| crystal | space group | method | shear modulus μ [GPa] | Young modulus [GPa] | measured |
|---|---|---|---|---|---|
| bismuth trioxide | Fd-3m, #227 | r2SCAN | 19 | 47 | Bi2O3 (β (tetragonal)): Young's modulus 90 GPa (490 nm film on fused quartz, (021) oriented, nanoindentation) |